Calculated properties

## WTi (Pmmn), neutral Ti-on-W antisite defect (Ti_W) (next to 12 Ti and 2 W), supercell of 32 atoms
DFT (PBEsol) results
density of states N(E) averaged over approximately EF ± 0.4 eV: 1.243 states/eV per atom

## ordered AgAlS1.5Te0.5 (C2), As substitutional on S (As_S) (site 1 of 2), 1 out of 12
DFT (r2SCAN) results
a: 12.29 angstrom
b lattice parameter: 5.741 angstrom
lattice parameter c: 5.999 angstrom
average of the 4 shortest interatomic distances from the doping site: 2.475 angstrom
per-atom volume change ΔV/V0: 0.863 %

## Ti2Ni2Zn3 (R-3m), Mn substituting for Ni, 1 in 8
DFT (r2SCAN) results
a: 4.238 angstrom
lattice parameter c: 18.65 angstrom
average of the 11 shortest interatomic distances from the doping site: 2.595 angstrom
per-atom volume change ΔV/V0: 0.459 %

## TiHf6C5N2 (Cm), neutral C-site vacancy (V_C) (site 1 of 5), supercell of 42 atoms
DFT (r2SCAN) results
remark: doubtful: the average over energy may be far from the value at the Fermi level itself, and can even change the other way
density of states N(E) averaged over approximately EF ± 0.4 eV: 0.188 states/eV per atom